Formula, Space group, Theory, Remark, Result, measured
hambergite (Be2(BO3)(OH)), -, r2SCAN0, "of the electrons alone, at long wavelengths", refractive index n 1.56; linear birefringence 0.0677, "refractive index 1.59 (hambergite, at 589 nm, mean refractive index), size of the birefringence 0.072 (hambergite, single crystal, at 589 nm)"
L12 Mn3Ir, Pm-3m, PBE, -, mean atomic volume 12.5 Å³ per atom, -